First-principles data

When the (11-20) surface of rhombohedral GaBSb2 (space group R3m, No. 160) (8.0 Å film) is calculated with PBEsol, the IP is 4.67 eV.

When a sheet of WMoS2Se2 (space group Cm) (3 layers) is calculated with r2SCAN, the IP is 5.26 eV.

When an isolated sheet of monoclinic ordered Hf0.5Zr0.5S2 (space group P2/m, No. 10) (2 layers) is calculated with optB88-vdW, the IP is 6.80 eV.

We ran HSE06@PBE on the (11-20) surface of rhombohedral AlYO3 (space group R-3c, No. 167) (5.3 Å film) and found that its IP is 7.62 eV.

We ran r2SCAN on the (11-20) surface of rhombohedral SnPbTe2 (space group R-3m, No. 166) (9.0 Å film) and found that its IP is 4.67 eV.

We ran HSE06@PBE on a sheet of Al8Te4SeS3 (remark: doubtful) and found that its IP is 5.44 eV.

When the (001) surface of rock-salt LiBr (space group Fm-3m) (13.8 Å film) is calculated with PBE, the IP is 6.63 eV.

When the (010) surface of monoclinic Al3BP4 (space group Cm, No. 8) (7.4 Å film) is calculated with PBE, the IP is 5.58 eV.